Computed values

AgCdCuSiTe₄ (C2)
functional: HSE06 hybrid DFT
energy of mixing from Cu2CdSiTe4 and Ag2CdSiTe4 in the I-42m structure: 1.893 meV/atom